{"compound": "monoclinic hafnium(IV) oxide", "space_group": "P2_1/c", "system": "In-for-Hf substitution neighboring an interstitial H atom (In_{Hf}–H_{i}), charge -1, spin 1/2, about C1 symmetry, nucleus: Hf with 7 O at 2.05 to 2.23 Å, 3.35 Å from the atom with the most spin", "method": "r2SCAN on HSE06 geometries", "remark": "hardly checked against measurements for such a metal; this charge is never the stable one; the orbital term is left out, and may be large; the isotropic part lacks core polarization", "A_iso(¹⁷⁷Hf) [MHz]": 13.2, "¹⁷⁷Hf anisotropic hyperfine parameter b (A∥ = a + 2b) [MHz]": -0.89}
{"compound": "ordered Hf0.5Zr0.5O2", "space_group": "Pc", "system": "Si-for-Hf substitution neighboring a Si-for-Hf substitution (SiHf–SiHf), polar orthorhombic phase, Hf and Zr in alternate (001) planes, charge -1, spin 1/2, about C1 symmetry, nucleus: Hf with 7 O at 2.01 to 2.27 Å, 3.42 Å from the atom with the most spin", "method": "HSE06 hybrid DFT", "remark": "hardly checked against measurements for such a metal; this charge is never the stable one; the isotropic part lacks core polarization", "A_iso(¹⁷⁷Hf) [MHz]": -9.58, "¹⁷⁷Hf anisotropic hyperfine parameter b (A∥ = a + 2b) [MHz]": 2.21}